{"compound": "FeCoSi4", "space_group": "R-3m", "system": "(11-20) surface, 5.7 Å film", "method": "DFT (r2SCAN)", "remark": "doubtful", "surface energy [J/m2]": 1.78}